formula; symmetry; system; theory; remark; result
Hf2(CN2)N2; No. 164; N vacancy, 2d position, fractional coordinates 1/3, 2/3, 0.61; HSE06; further charges may be stable; "(−/3−) thermodynamic transition level above the valence band edge 3.53 eV; (−/3−) thermodynamic transition level below the conduction band edge 0.02 eV"
δ-gallium monoselenide; -; I atom occupying a Se lattice site, Wyck. 2a, frac. coords. 0 0 0.36; r²SCAN+rVV10 with HSE06 band edges; -; "(+/0) thermodynamic transition level above the valence band edge 1.27 eV; (+/0) thermodynamic transition level below the conduction band edge 0.59 eV; (0/−) thermodynamic transition level above the valence band edge 1.29 eV; (0/−) thermodynamic transition level below the conduction band edge 0.57 eV"